Simulation summary

## Sr<sub>3</sub>MgGe<sub>2</sub>O<sub>8</sub> in C2/c
DFT (r2SCAN) results
elastic constant (C46): 8.6 GPa